Task: estimate the r2SCAN+rVV10 result for a substitutional platinum impurity at the aluminum site in ordered In0.75Al0.25As (P-43m) (chemically ordered alloy).
Answer: net atomic charge of Pt from Bader analysis, defect charge state +2 -0.31 e

Task: estimate the r2SCAN+rVV10 result for one Ne atom in non-crystalline LaAlO3 (at one cell's bottleneck, in a ring of 2 Al, 2 La and 4 O atoms, centred 1.35 Å from the nearest atom of the undisturbed glass, closest contact Ne to O 2.32 Å) (remark: a learned potential made the glass; bonds of the glass change; the top is approximate, as no saddle converged).
Answer: diffusion jump length λ 3.8 angstrom, maximum displacement of any glass atom between the initial and final states of the hop 0.3 angstrom, E_TS − E(shallower site) for that single hop at coarser settings 1.03 eV and diffusion barrier of that individual hop from its more stable site, with coarser settings 1.63 eV

Q: What does r2SCAN ΔSCF on HSE06 geometries give for an O atom (bonded to 1 H at 0.96 Å, 1 Al at 1.90 Å and 1 In at 2.26 Å; bonded to the added H; 1.2 Å into the amorphous Al2O3 from the interface) at an O vacancy with added 2 H (charge +2; 0.1 Å into the amorphous Al2O3 from the interface) in a stack of a-Al2O3 on a-InGaZn4O7 (remark: atoms' shifts narrowly missed their lab check; one small model of the interface; includes a wider rearrangement of the stack; atoms move off their sites)?
A: The O 1s core-level shift with respect to the mean binding energy in the interior of a-Al2O3 without the defect is 1.49 eV.

Q: What does r2SCAN+rVV10 give for the reaction Si-CH3 + H2S → Si-SH + CH4 of one molecule with one Si-CH3 bond in low-k organosilicate glass (SiCOH) with a 1:3 CH3:Si ratio (Si30C10O55H30 supercell) (at one 1.84 Å bond picked for a low product, with the attacked Si bonded to 3 O and 1 C, and the leaving C to 3 H and 1 Si at angles of 110°, 111° and 112° to the bond, at the transition state) (remark: the glass is a bond-switching model)?
A: The partial charge of the attacked silicon from Bader analysis is 3.15 e, the Bader charge q(C) of the leaving atom is -0.60 e, the QTAIM charge of the molecule's S atom is -0.46 e and the Bader charge on the transferred H atom is 0.18 e.

Q: What does PBE0-D3(BJ) on r2SCAN+rVV10 geometries give for the reaction Ga-O + CH3OH → Ga-OCH3 + H-O of one molecule with one Ga-O bond in non-crystalline InGaZnO4 (attack on the Ga of an GaO4 unit at one 1.84 Å bond chosen for a low saddle point, leaving O shared by 3 Ga at 114° and 152° to that bond) (remark: barely checked against measurements; a learned potential made the glass; other bonds change too; probably about 0.2 eV too low, to judge by coupled cluster on molecules; the search is unsure in glasses with a metal; the attacked bond doesn't fully break; a higher saddle may lie on the way)?
A: The E(TS) − E(free molecule) − E(empty glass) is 0.94 eV.

Task: estimate the RPBE-D3//r2SCAN+rVV10 result for NO/In0.5Ga0.5As(110), clean surface (non-dissociative adsorption, θ = 0.69 nm⁻²) (remark: the same calculation in r2SCAN+rVV10 missed its lab check; the alloy is an ordered stand-in; a bond of the surface opens).
Answer: adsorption energy, negative when adsorption is favourable -0.04 eV

Q: What does HISS give for H interstitial close to the Si(111)/Si3N4 interface (0.8 Å inside a-Si3N4 from interface 2, coordinated by 1 N (q = +1) or 1 Si (q = -1)) (remark: one site in one model; the H stays a proton, with its electrons on the stack's own atoms; the same calculation in HSE06 missed its lab check)?
A: The +1/0 trap level above the silicon valence band edge is 0.62 eV and the 0/-1 trap level above the silicon valence band edge is 1.19 eV.

Q: What does r2SCAN-D4//ωB97X-D3(BJ) give for the gas-phase dissociative ionization e⁻ + Cu(OH)(iPr-amd) → Cu(iPr-amd)⁺ + OH + 2 e⁻ (iPr-amd: N,N'-diisopropylacetamidinato) (remark: not checked against measurements)?
A: The thermodynamic threshold (T = 0 K) is 10.08 eV.

Task: estimate the ωB97X-D3(BJ) result for gaseous SbCl2(NHtBu)⁻ (doublet, anion of: (tert-butylamido)dichloroantimony).
Answer: shortest Sb–Cl bond length (central atom to ligand) 2.594 angstrom, longest centre–ligand distance r_max(Sb–Cl) 2.646 angstrom, Sb–N distance 2.027 angstrom, Cl–Sb–Cl interatomic angle 175 degrees, minimum Cl-Sb-N angle 83 degrees and ∠(Cl–Sb–N)_max 92 degrees

Q: What does DD-r2SCAN give for a substitutional calcium impurity at the indium site in bixbyite In2O3 (Ia-3) (In sublattice position coordinated by 6 O atoms, mean separation 2.18 Å, total spin magnetization 2 μB (charge state +1), 1 μB (charge state 0)) (remark: the same atoms are lower as another defect; such values missed their lab check)?
A: The vertical emission energy for radiative electron capture at charge state +1 is 1.29 eV.

Task: estimate the HSE result for O vacancy with 2 added F atoms near the monoclinic HfO2(001)/amorphous SiO2 interface (distance from interface 1 into the amorphous SiO2: 0.6 Å) (remark: one site in one model; involves a charge at which the stack's own anions bond to each other; this method missed its lab check).
Answer: trap level E_t(+2/0) above E_V of monoclinic HfO2 1.02 eV

Q: What does G0W0@ωB97X-D3(BJ)//ωB97X-D3(BJ) give for gaseous ZnCl(OtBu) (name: (tert-butoxo)chlorozinc) (remark: not checked against measurements)?
A: The binding energy of occupied level 2, counted from the highest, with levels of like energy grouped is 10.5 eV, the binding energy of occupied level 3, counted from the highest, with levels of like energy grouped is 11.7 eV, the binding energy of occupied level 4, counted from the highest, with levels of like energy grouped is 12.6 eV, the binding energy of occupied level 5, counted from the highest, with levels of like energy grouped is 12.6 eV, the binding energy of occupied level 6, counted from the highest, with levels of like energy grouped is 13.0 eV and the binding energy of occupied level 7, counted from the highest, with levels of like energy grouped is 13.3 eV.